{"compound": "SrHI", "space_group": "P4/nmm", "method": "r2SCAN+rVV10", "C11 [GPa]": 65.1, "C12 [GPa]": 16.2, "C13 [GPa]": 18.8, "C33 [GPa]": 16.7, "C44 [GPa]": 20.1, "C66 [GPa]": 26.0}
{"compound": "CoGeS", "space_group": "P2₁", "method": "r²SCAN", "C46 [GPa]": -23.1}
{"compound": "CuMgCa", "space_group": "Cmcm", "method": "r²SCAN", "C11 [GPa]": 68.4, "C12 [GPa]": 33.3, "C13 [GPa]": 38.7, "C22 [GPa]": 67.6, "C23 [GPa]": 19.9, "C33 [GPa]": 68.4}
{"compound": "Mg2Pd8Sb", "space_group": "C2/m", "method": "r²SCAN", "C46 [GPa]": -7.0}
{"compound": "Cu₄Dy₃Ge₄", "space_group": "Immm", "method": "r²SCAN", "C44 [GPa]": 69.2, "C55 [GPa]": 72.7, "C66 [GPa]": 92.2}
{"compound": "C₄H₇I₂NS₂", "space_group": "Cc", "method": "r2SCAN+rVV10", "C46 [GPa]": 0.2}
{"compound": "AlAg₂BaS₄", "space_group": "I222", "method": "r²SCAN", "C44 [GPa]": 20.4, "C55 [GPa]": 17.5, "C66 [GPa]": 27.2}
{"compound": "MnCr(PO4)2", "space_group": "P21/m", "method": "r2SCAN+U", "C44 [GPa]": 61.4, "C55 [GPa]": 62.4, "C66 [GPa]": 26.2, "C15 [GPa]": 1.3, "C25 [GPa]": 0.5, "C35 [GPa]": 4.3}
{"compound": "V₄Zn₃CaO₁₂", "space_group": "P1̄", "method": "r2SCAN+U", "C45 [GPa]": -5.9, "C46 [GPa]": -7.4, "C56 [GPa]": 16.0}
{"compound": "PtRhCa", "space_group": "Imma", "method": "r²SCAN", "C11 [GPa]": 234, "C12 [GPa]": 83.3, "C13 [GPa]": 115, "C22 [GPa]": 256, "C23 [GPa]": 104, "C33 [GPa]": 212}
{"compound": "Sc₃YO", "space_group": "P2₁/c", "method": "r²SCAN", "C46 [GPa]": -2.4}
{"compound": "InYSr₂Te₅", "space_group": "Cmc2₁", "method": "r2SCAN+rVV10", "C44 [GPa]": 16.8, "C55 [GPa]": 27.0, "C66 [GPa]": 17.7}
{"compound": "Ga₂LaCa", "space_group": "Amm2", "method": "r²SCAN", "C11 [GPa]": 91.1, "C12 [GPa]": 25.1, "C13 [GPa]": 32.1, "C22 [GPa]": 83.0, "C23 [GPa]": 35.9, "C33 [GPa]": 66.4}
{"compound": "WTa₄Ti", "space_group": "C2/m", "method": "r²SCAN", "C44 [GPa]": 77.9, "C55 [GPa]": 67.5, "C66 [GPa]": 70.1, "C15 [GPa]": 8.7, "C25 [GPa]": -1.9, "C35 [GPa]": -7.4}
{"compound": "C₅H₈N₂O₅", "space_group": "P1̄", "method": "r2SCAN+rVV10", "C45 [GPa]": 2.5, "C46 [GPa]": -2.5, "C56 [GPa]": -0.5}
{"compound": "Li₆YB₃O₉", "space_group": "P2₁/c", "method": "r²SCAN", "C46 [GPa]": 8.3}
{"compound": "AlZr₆Hf", "space_group": "P4/mmm", "method": "r²SCAN", "C11 [GPa]": 165, "C12 [GPa]": 51.2, "C13 [GPa]": 77.2, "C33 [GPa]": 118, "C44 [GPa]": 61.7, "C66 [GPa]": 21.1}
{"compound": "NbMoNi6", "space_group": "Pmm2", "method": "r²SCAN", "C11 [GPa]": 409, "C12 [GPa]": 140, "C13 [GPa]": 166, "C22 [GPa]": 417, "C23 [GPa]": 174, "C33 [GPa]": 396}
{"compound": "Nb2CoGe", "space_group": "P21/m", "method": "r²SCAN", "C44 [GPa]": 145, "C55 [GPa]": 77.2, "C66 [GPa]": 111, "C15 [GPa]": -2.7, "C25 [GPa]": 21.6, "C35 [GPa]": -13.9}
{"compound": "NaEr(SO4)2", "space_group": "P21/m", "method": "r²SCAN", "C11 [GPa]": 96.9, "C12 [GPa]": 22.8, "C13 [GPa]": 16.7, "C22 [GPa]": 161, "C23 [GPa]": 28.2, "C33 [GPa]": 49.2}
{"compound": "YbCs₂Br₂F₂", "space_group": "I4/mmm", "method": "r2SCAN+rVV10", "C11 [GPa]": 58.6, "C12 [GPa]": 32.8, "C13 [GPa]": 6.4, "C33 [GPa]": 46.4, "C44 [GPa]": 5.2, "C66 [GPa]": 32.4}
{"compound": "beta-TiAl₂O₅", "method": "r²SCAN", "C44 [GPa]": 108, "C55 [GPa]": 142, "C66 [GPa]": 77.3}
{"compound": "Sn₆PdBa₂", "space_group": "P3̄m1", "method": "r²SCAN", "C11 [GPa]": 50.8, "C12 [GPa]": 13.8, "C13 [GPa]": 27.1, "C33 [GPa]": 89.3, "C44 [GPa]": 25.1, "C14 [GPa]": -0.5}
{"compound": "RhNi₅Fe₆", "space_group": "Cmmm", "method": "r²SCAN", "C44 [GPa]": 110, "C55 [GPa]": 113, "C66 [GPa]": 113}